Computed values

Compound, Symmetry, Case, Theory, Substitution energy [eV]
HfNi₂Si₂, I4/mmm, "Si-site Bi, 1 in 10", r2SCAN+rVV10, 3.4
Hf₂Mn, Fd3̄m, "Mn-site Mg, 1 in 8", SevenNet-l3i5 (machine-learned potential), 1.3